DFT results

ordered Hf0.5Zr0.5O2 in P-4m2 / r²SCAN (remark: doubtful: it includes the strain energy of another functional's geometry) / formation energy -3.74 eV/atom
InGaAsBi in Pmm2 / PET-OMat-S (machine-learned potential) / formation energy -0.07 eV/atom